Simulation summary

## RuCp2 adsorbed on dried amorphous SiO2, with strained, exposed Si and 1.4 free OH per nm², non-dissociative adsorption, θ = 0.69 nm⁻²
RPA@PBEsol//r2SCAN+rVV10 results
remark: not checked against measurements; one small patch, and a learned potential made the glass; the surface is metastable, as it has a lower form
adsorption energy E_ads (negative = exothermic): -0.59 eV